Computed values

interfacial diffusion of B along the N-terminated Cu(111)–TiN(111) coincidence boundary, surface cell ratio 4:3, misorientation 30°, ε1 = -2.4% and ε2 = -2.4% in TiN / GGA-PBEsol (remark: the same calculation in r2SCAN missed its lab check; an idealized interface) / migration activation energy Em of the B interstitial along [-101]: 1.16 eV / migration activation energy Em of the B interstitial along [1-21]: 1.16 eV
B migration along the hcp Ru (11-23)[1-100] symmetric tilt GB / r²SCAN (remark: this method missed its lab check) / migration activation energy Em of the B interstitial along [1-100]: 1.25 eV / migration activation energy Em of the B interstitial along [11-2-2]: 1.56 eV
B diffusion along the coincidence interface of Mo(110) with β-Si3N4(0001), matched at 15:2 surface cells, rotated by 19.5°, Si3N4 strained by 3.6% and 1.5% / GGA-PBEsol (remark: the same calculation in r2SCAN missed its lab check; an idealized interface; some host atoms leave their sites in the lowest form) / migration activation energy Em of the B interstitial along [-111]: 2.26 eV / migration activation energy Em of the B interstitial along [1-12]: 1.78 eV
B diffusion along the coincidence interface of Rh(111) with two sheets of graphene, matched at 13:16 surface cells, rotated by 13.9°, graphene strained by -1.6% and -1.6% / RPBE+D4 (remark: the same calculation in r2SCAN missed its lab check; an idealized interface; its electronic state is unsure; its dispersion energy is unsure) / migration activation energy Em of the B interstitial along [-101]: 0.97 eV / migration activation energy Em of the B interstitial along [1-21]: 0.97 eV